Calculated properties

orthorhombic ScZn3 (Pnma) by DFT-r2SCAN => ΔE_f -0.36 eV per atom